First-principles data

| Formula | System | Method | Remark | Energy relative to AbA BcB stacking [meV per unit cell] | Interlayer spacing between the facing atomic planes [Å] |
|---|---|---|---|---|---|
| WSSe bilayer, AbA AbA stacked, layers Se-W-S (lower) and S-W-Se (upper) counted from the bottom | with -4% biaxial strain applied, stacking notation starts at the bottom, capitals mark anions | DFT (LDA) | not checked against measurements | 59.78 | 3.667 |